Computed values

r2SCAN meta-GGA predicts that Nb4As3 (space group Cmcm) has a plasma energy ħω_p of 2.46 eV, a v_F,rms of 2.84 ×10⁵ m/s, a λ × ρ_0 of 25.1 ×10⁻¹⁶ Ω m², a minimum unscreened plasma frequency of 2.30 eV, a largest principal plasma frequency of 2.58 eV and a ρ_0λ along the best axis of 23.6 ×10⁻¹⁶ Ω m².
r2SCAN meta-GGA gives AuInSc (space group P6̄2c) a plasma energy ħω_p of 1.65 eV, a v_F,rms of 2.67 ×10⁵ m/s, a λ × ρ_0 of 55.8 ×10⁻¹⁶ Ω m², a minimum unscreened plasma frequency of 1.08 eV, a largest principal plasma frequency of 2.42 eV and a ρ_0λ along the best axis of 30.8 ×10⁻¹⁶ Ω m².
r2SCAN meta-GGA predicts that NbSn₄Ti (space group I4/mcm) has a plasma energy ħω_p of 3.35 eV, a v_F,rms of 3.75 ×10⁵ m/s, a λ × ρ_0 of 18.3 ×10⁻¹⁶ Ω m², a minimum unscreened plasma frequency of 2.99 eV, a largest principal plasma frequency of 3.98 eV and a ρ_0λ along the best axis of 13.0 ×10⁻¹⁶ Ω m².
r²SCAN+U predicts that Cr₄MgO₈ (space group R3̄m) has a plasma energy ħω_p of 0.67 eV, a v_F,rms of 1.23 ×10⁵ m/s, a λ × ρ_0 of 148 ×10⁻¹⁶ Ω m², a minimum unscreened plasma frequency of 0.05 eV, a largest principal plasma frequency of 0.81 eV and a ρ_0λ along the best axis of 99.2 ×10⁻¹⁶ Ω m².